DFT results

- cubic TeSe3 (Im-3m, no. 229): PBEsol (remark: doubtful: the cell and its end members may not have kept one structure) enthalpy of mixing ΔH_mix with respect to pure Pm-3m tellurium and Pm-3m selenium 7.646 meV per atom